DFT results

Crystal	Symmetry	Case	Method	Remark	Result
Ru(10-10) with 1.1 Cl per nm² on its terrace	-	etch step *RuOCl2 + *Cl → RuOCl3(g) (the Ru is an adatom, and takes Cl from the terrace), 0.92 nm² cell	rev-vdW-DF2//r2SCAN+rVV10	not checked against measurements; its electronic state is in doubt; r2SCAN+rVV10's magnetism here may be an artefact	reaction energy to the adsorbed products, before desorption 0.43 eV
amorphous oxide of Ga and Zn in the atomic ratio 1:1	-	Zn atom (bonded to 3 O and 1 H; to 4 O without the defect; 2.10 Å from the defect) at an O vacancy holding one H (charge +1; as H on metal; the missing O was bonded to 1 Ga and 3 Zn; nearest metals Ga at 1.9 Å, Zn at 2.1 Å, Zn at 2.7 Å, Ga at 2.8 Å and Zn at 3.1 Å)	HSE06 on r2SCAN geometries	such values missed their lab check; a learned potential made the glass	zinc-67 quadrupolar coupling C_Q 49.6 MHz
amorphous Ga-Zn oxide (Ga:Zn = 1:5)	-	O atom (bonded to 4 Zn; 3.32 Å from the defect) at an O vacancy (charge +2; the missing O was bonded to 1 Ga and 2 Zn; nearest metals Ga at 2.4 Å, Zn at 2.7 Å, Zn at 2.7 Å, Zn at 2.7 Å and Zn at 2.8 Å)	DFT-r2SCAN	not checked against measurements; a learned potential made the glass; without the cell's charged background, about 0.2 eV higher per unit of positive charge; with the core hole its sign may differ	initial-state O 1s core-level shift (CLS) from the mean O binding energy in the defect-free film -0.23 eV; ΔE_B(O 1s, initial state) with respect to the same site in the defect-free cell -0.16 eV
Mo-doped Zn2SnO4 (P4122) with 6.25% of the Sn sites substituted (7.7×10²⁰ cm⁻³)	-	periodically repeated neutral dopants, lattice constants fixed at the undoped r2SCAN values, no SOC	TASK on r2SCAN geometries	not checked against measurements	doping-induced valence band edge shift (aligned at the host cores) -0.006 eV; retained spectral weight at the valence band maximum (VBM) 99 %; VBM weight on Mo 0.2 %; valence band edge spin splitting (minority minus majority) 0.005 eV; host-core-aligned shift of the conduction band minimum (CBM) with doping 0.082 eV; spectral weight retained by the conduction band edge 94 %
IGZO	P2/m, monoclinic	V_O center, row-ordered Ga/Zn, charge state +1, S = 1/2, O site coordinated by 3 In and 1 Zn at an average of 2.12 Å, approximately Cs symmetry	DFT-HSE06	this charge is never the stable one	total net spin on gallium atoms 0.02 electrons; total net spin on indium atoms 0.42 electrons; total net spin on oxygen atoms 0.45 electrons; total net spin on zinc atoms 0.11 electrons
reaction of HF with Cd(OH)(H2O)2–TeH (model compound for CdTe) that cleaves the Cd–Te linkage in aqueous solution	-	3 additional explicit H₂O, etchant at 1 mol L⁻¹, path starting with binding of the new group at the metal center	LC-ωPBE-D3(BJ)/SMD//B3LYP-D4	this method missed its lab check; the metal has fewer neighbors than in many solids, so may react far more easily than its film; the metal may hold too few waters; ωB97M-V's barriers on metals are below measured ones	Gibbs free energy of activation ΔG‡ at 25 °C for the greatest climb from the reactants or any previously reached minimum 67.5 kJ mol⁻¹; log10 of the pseudo-first-order Eyring rate constant per bond in s⁻¹ at 25 °C and 1 mol/L etchant 1.0
Mn dopant at the coincidence-site-lattice interface between Ru(0001) and two stacked graphene sheets	-	one solute atom per 0.82 nm², matched at 13:16 surface cells, rotated by 13.9°, graphene strained by -1% and -1%	RPBE+D4	the same calculation in r2SCAN missed its lab check; an idealized interface, with no sites tried inside the graphene; its dispersion energy is unsure; its electronic state is unsure	segregation-induced change in the ideal work of separation per solute atom left on the graphene side (Rice-Wang, negative = embrittling) 3.76 eV
surface obtained by adding 3.6 Cl atoms per nm² to bare Al(111)	-	recoil ejection of AlCl from the surface, kick along the outward normal to the group fragment of 1 Al and 1 Cl as a whole with ligands that it shared with its neighbours, which has 8 Al-Al and 1 Cl-Al bonds to the surface and whose Al lies 3.55 Å below the highest atom, 0.83 nm² cell at 0 K, one trajectory after a recoil of 4.001 eV	r2SCAN molecular dynamics	-	largest displacement in the slab (as the fragment of 1 Al and 1 Cl comes clear) 1.32 Å
hydroxylated α-Al2O3(0001) with a bridging OH density of 15.3 nm⁻²	-	band of the Si-Cl stretch of Cl bonded to Si (mixed with the motion of the slab's own bonds; one mode per cell) at the reacting site after the step O-H* + SiH2Cl2 → O-SiH2Cl* + HCl, lateral cell size 1.4 nm²	r2SCAN+rVV10	the product may have lower forms; less sure, as it couples to atoms that were held	fraction of the band's vibrational character from the assigned motion 50 %
SiH3Cl adsorbed on Si-terminated NbSi2(10-12) precovered with 13.7 Si per nm²	-	1.53 nm² cell	rev-vdW-DF2	this method missed its lab check on clean surfaces; an adsorbed state may be short-lived; the layer has a lower arrangement that the search missed; it binds differently on the clean surface	coverage-induced change in adsorption energy from the clean surface (positive if weaker) 0.61 eV
Si at the Σ13(510)[001] symmetric tilt GB in bcc W	-	interstitial site, solute coverage 3.91 atoms/nm²	r2SCAN + Landauer transport	this method missed its lab check on pure metals' clean boundaries; may not be converged	change in specific resistance relative to the clean grain boundary 0.544 fΩ m²; area-normalized resistance 1.33 fΩ m²; mean electron reflection probability 53.9 %; area-normalised Landauer conductance, G/A 0.4048 ×10¹⁵ S/m²
amorphous SiO2 surface with 4.1 OH groups per nm²	-	band of the O-C stretch of CH3 bonded to O (the 2nd highest in wavenumber of 3 such; one mode per cell) at the reacting site before the step O-H* + O-Hf(OMe)3* → (O)2Hf(OMe)2* + MeOH (earlier: Hf(OMe)4 monomer binds at O-H and loses OMe as MeOH), lateral cell size 1.5 nm²	rev-vdW-DF2	one small patch, and a learned potential made the glass	average length of the stretching bonds 1.410 Å
product complex of the gas-phase protolysis NbCp(CO)4 + HCOOH → Nb(HCOO)(CO)4 + CpH	-	calculated as a singlet	ωB97X-D3(BJ)	-	interatomic distance R(Nb-C) for the bond cleaved during the reaction 2.31 Å; Mayer bond order of the Nb–C bond broken in the reaction 2.38; interatomic distance R(H-O) for the bond cleaved during the reaction 4.60 Å; Mayer bond order of the H–O bond broken in the reaction 0.00; d(Nb–O) for the bond formed by the reaction 2.25 Å; Mayer bond order of the Nb–O bond formed in the reaction 0.65
elementary step SiH2I2* → SiHI2* + H* on the Si termination of NiSi2(111) at 15.6 nm⁻² Ni precoverage	-	simulation cell of 1.15 nm² in the surface plane	rev-vdW-DF2	-	breaking Si-H bond distance at the TS 2.42 Å; ν_imag of the transition state (magnitude, slab frozen) 218 cm^-1; net Bader charge of the adsorbate at the transition state -0.10 e; ZPVE correction to the forward barrier height -0.03 eV
Si(100)-(2×1), with one H on each dimer atom	-	band of the C-C stretch of CH3 bonded to C (mixed with the rock of CH3 bonded to C; skeletal bend at C bonded to three C and N; the highest in wavenumber of 3 such; 4 modes per cell) at the reacting site after the step Si-H* + Mo(NtBu)2(NMe2)2 → Si-Mo(NtBu)2(NMe2)* + HNMe2, 1.2 nm² cell	rev-vdW-DF2	the product may have lower forms	intensity-weighted mean harmonic frequency 1194 cm^-1
reaction Rh(cod)(Cp)* → Rh(cyclo[CCHCHCHCH])(cod)* + H* on Rh(111) precovered with 7.6 CO per nm²	-	1.57 nm² cell, cod: 1,5-cyclooctadiene	harmonic transition-state theory on RPBE//rev-vdW-DF2	any barrier to entering the layer is left out; may be too fast, as any rise to the separated fragments isn't counted	log10 of the unblocked reaction probability per gas-surface encounter at 300 °C (no blocking by the layer) -13.1
Al7BN8	Cm, monoclinic	K_B center, ordered compound, μ_i set to the pure elements	rev-vdW-DF2 with HSE06 band edges	not converged with the cell's size; not checked against measurements	defect formation enthalpy with the Fermi energy at midgap 3.33 eV; thermodynamically stable charge state at E_F = E_VBM + E_g/2 -2 e
one N atom replacing one O atom in amorphous Ga-Zn oxide (Ga:Zn atomic ratio 5:1)	-	averaged across sites	DFT-r2SCAN	a learned potential made the glass; not checked against measurements, and a related check on crystals missed; the sites that gave a value needn't be typical	reaction energy for filling the oxygen vacancy with ½N2 (charge state +2 → -1, Fermi level at the CBM, negative if favorable) -1.46 eV
2H-phase MoS2 (P63/mmc) with 2.08% Br-for-S substitution (dopant concentration 7.7×10²⁰ cm⁻³)	-	bulk, neutral dopants in a periodic supercell, pristine r2SCAN+rVV10 lattice constants, 3m site symmetry, SOC neglected	HSE06 on r2SCAN+rVV10 geometries	not checked against measurements; another form is close in energy, and other methods may prefer it; unreliable, as the coarse k-mesh may polarize the carriers falsely; its carriers are neither clearly free nor bound	M_tot per dopant 1 μB; site-projected magnetic moment of Br 0.04 μB; magnetic moment on the neighbours of Br 0.92 μB
first transition structure for H3O⁺-assisted scission of the Si-O bond of Si(OSiH3)3-OSiH3, a molecular model of SiO2, by H3PO4 in water	-	3 further explicit waters, etchant at 1 mol/L, its parts already together, associative path; at this point: Si-O forms and 2 H transfers	ωB97M-V/SMD//B3LYP-D4	-	Wiberg bond index of the Si–O bond to the leaving group 0.46; IAO-derived charge of the silicon center 1.87 e; IAO atomic charge on the departing O atom -0.89 e; Wiberg index of the developing Si···O bond 0.41
InAl3P4	P-43m, cubic	Mn_In center, ordered phase of the alloy	DFT-HSE06	this method missed its lab check	most positive stable charge state 1 e; minimum stable charge q_min -1 e
a Ga dangling bond (backed by three As) with added H near the interface of Al2O3 on In0.5Ga0.5As(110)	-	1.1 Å into the In0.5Ga0.5As from interface 1, the upper (110) face of In0.5Ga0.5As against Al2O3	HISS	one site in one model; a lower structure may be missing; not checked against measurements	hydrogen binding energy (positive when bound, relative to the free atom) for a charge-conserving reaction at q = 0 3.05 eV; energy cost of removing the bound H as a free atom with the Fermi energy at the valence band edge E_v of In0.5Ga0.5As 1.87 eV; binding energy relative to an isolated H atom with the Fermi level at midgap of In0.5Ga0.5As (positive = bound) 2.29 eV; energy released on binding a free H atom with the Fermi level at the bottom of the In0.5Ga0.5As conduction band 2.71 eV
1T-hafnium disulfide	-	Pb_Hf center	DFT-HSE06	a charge may not be stable	zero-phonon line energy E_ZPL for capture of a hole by the defect with charge -2 0.95 eV; Franck-Condon shift d_FC for capture of a hole by a center of charge -2 0.41 eV; average phonon energy for hole capture in charge state -2 31 meV; S (Huang–Rhys, lower bound) for h⁺ capture at q = -2 13.3; classical barrier ΔE_b for non-radiative hole capture in the -2 charge state 0.18 eV; luminescence peak if a centre of charge -2 captures a hole radiatively 0.54 eV
SiO2 on the (0001) and (000-1) surfaces of 4H-SiC	-	Si atom (bonded to 3 C at 1.83 to 1.88 Å and 1 N at 1.90 Å; bonded to the added N; 1.0 Å into the 4H-SiC from the interface at the Si face (0001) of 4H-SiC) at a C dangling bond (backed by three Si, a C adatom over a second-layer C) with N in place of the C (charge +2; 0.1 Å into the 4H-SiC from the interface at the Si face (0001) of 4H-SiC) in a stack	r2SCAN ΔSCF on HSE06 geometries	atoms' shifts narrowly missed their lab check; one small model of the interface; a final state kept from drawing electrons into an empty level; the frozen core made Si's shifts 12% too large in test molecules	Si 2p core-level shift relative to the same atom in the defect-free structure 2.17 eV